{"formula": "am-InGaZnO4", "case": "O atom (bonded to 1 In, 1 Ga and 1 Zn; to 1 In, 1 Ga and 2 Zn without the defect; 2.72 Å from the defect) at an O vacancy (charge 0; the missing O was bonded to 1 In, 1 Ga and 1 Zn; nearest metals In at 1.4 Å, Ga at 1.6 Å, Zn at 2.3 Å, Zn at 2.8 Å and Zn at 3.0 Å)", "xc": "LAK on r2SCAN geometries", "remark": "such values missed their lab check; a learned potential made the glass", "quadrupole coupling C_Q of ¹⁷O [MHz]": 1.91}